{"compound": "AlBN2", "space_group": "P-4m2", "system": "at 5 GPa", "method": "HSE06+BSE", "index of refraction n at a wavelength of 589 nm accounting for electron-hole attraction": 2.247}